crystal  system  functional  remark  energy with respect to 0.625 SrTiO₃ + 0.375 BaTiO₃ in their perovskite phases [meV per formula unit]
Ba-substituted perovskite SrTiO₃ (3 Ba on Sr sites per 8 formula units)  single quasi-random supercell, zero stress  PBEsol  not checked against measurements  13.7